formula & case & method & remark & d$_{min}$(Si–Si) [angstrom] & max. Si-Si bond distance [angstrom] & distance from surface Si to the bonded N atom of the adsorbate [angstrom] \\
\hline
bare Si(100), with buckled dimers (p(2×2)) & surface Si atom (bonded to 3 Si, and to N of the adsorbate; 0.2 Å below the adsorbate-free surface's top heavy atom) beside the adsorbed product of the step Hf(NEtMe)4 → Hf(NEtMe)3* + NEtMe*, coverage 0.85 per nm² & r2SCAN+rVV10 & the product may have lower forms & 2.37 & 2.41 & 1.74 \\